Compound & Space group & Method & λe-ph \\
\hline
TmTa3B8 & P6/mmm & linear response in r2SCAN & 0.43 \\